Calculated properties

Compound; Symmetry; Case; Method; Result
LiBSe2; P3m1; under biaxial strain of +3% in the (0001) plane; DFT (PBE); computed electronic band gap 0.00 eV
A-Gd2O3; -; -; B3LYP; max. atomic spin moment m_s 6.840 μB
CaAl2ZrO6; P4/mmm; cell parameters taken from SrAl2ZrO6; HSE06@PBE; computed minimum direct band gap 4.390 eV
ScAsSe2Te; R3m; -; PBE+D3(BJ); "volumetric mass density 5.613 g/cc; average nearest-neighbor distance 2.716 Å; lattice parameter along the a axis 3.861 Å; lattice parameter c 27.86 Å; mean distance d_avg of the 6 nearest atoms from the As site 2.762 Å"